First-principles data

| crystal | space group | functional | result |
|---|---|---|---|
| EuGdH4 | P4/mmm | r2SCAN | resistivity × MFP, worst axis 20.9 ×10⁻¹⁶ Ω m²; degree of spin polarization of the current 10 % |
| LaPdPb | P-62m | r2SCAN | resistivity × MFP, worst axis 60.6 ×10⁻¹⁶ Ω m² |
| monoclinic Ag2Zn4Al3 intermetallic | C2/m, no. 12 | r2SCAN | resistivity × MFP, worst axis 13.3 ×10⁻¹⁶ Ω m² |
| Zr2B3 | Cmcm | r2SCAN | resistivity × MFP, worst axis 23.9 ×10⁻¹⁶ Ω m² |
| Ti3Ta3Sb2 | R32 | r2SCAN | resistivity × MFP, worst axis 12.3 ×10⁻¹⁶ Ω m² |
| CaMg4Sn2 | P42/mnm | r2SCAN | resistivity × MFP, worst axis 32.7 ×10⁻¹⁶ Ω m² |
| monoclinic Fe2As3Te | Pm, no. 6 | r2SCAN | resistivity × MFP, worst axis 120 ×10⁻¹⁶ Ω m²; degree of spin polarization of the current 12 % |
| tetragonal V2CrZn intermetallic | P4/mmm, no. 123 | r2SCAN | resistivity × MFP, worst axis 54.7 ×10⁻¹⁶ Ω m² |
| monoclinic SrCuIn intermetallic | P21/m, no. 11 | r2SCAN | resistivity × MFP, worst axis 37.0 ×10⁻¹⁶ Ω m² |
| monoclinic magnesium iridium boride (Mg4Ir2B3) | C2/m, no. 12 | r2SCAN | resistivity × MFP, worst axis 25.6 ×10⁻¹⁶ Ω m² |
| Ca6IrZn2 | P21/c | r2SCAN | resistivity × MFP, worst axis 42.9 ×10⁻¹⁶ Ω m² |
| MoPdP2 | P63/mmc | r2SCAN | resistivity × MFP, worst axis 27.1 ×10⁻¹⁶ Ω m² |
| tetragonal Ba5Au2Zn intermetallic | I4/mcm, no. 140 | r2SCAN | resistivity × MFP, worst axis 51.2 ×10⁻¹⁶ Ω m²; degree of spin polarization of the current -12 % |
| triclinic ordered BaMg0.5Zn2.5 | P1, no. 1 | r2SCAN | resistivity × MFP, worst axis 34.6 ×10⁻¹⁶ Ω m² |
| hexagonal La2ZnAl3 intermetallic | P63/mmc, no. 194 | r2SCAN | resistivity × MFP, worst axis 28.7 ×10⁻¹⁶ Ω m² |
| Sc6Pt5Zn | Immm | r2SCAN | resistivity × MFP, worst axis 18.3 ×10⁻¹⁶ Ω m² |